Calculated properties

tetragonal SrTiO₃, Cu incorporated on the Ti sublattice (Cu_Ti), charge -1, spin 1, about C1 symmetry, nucleus: Sr with 12 O at 2.67 to 2.87 Å, 3.34 Å from the atom with the most spin, mean of 6 alike
functional: HSE06
remark: some of the distortion may be the host's own; the isotropic part lacks core polarization
isotropic HFC of ⁸⁷Sr: 0.49 MHz
⁸⁷Sr anisotropic hyperfine coupling b (A∥ = a + 2b): -0.04 MHz